MACE-MPA-0 (machine-learned potential) predicts that Sn4ZnS5 [I4/mmm, #139] (remark: without LO-TO splitting) has a highest zone-center phonon frequency of 328 cm-1.

SevenNet-l3i5 (machine-learned potential) gives MgCdF4 [Cmmm] (on the lattice of MgZnF4) (remark: without LO-TO splitting) a highest zone-center phonon frequency of 629 cm-1.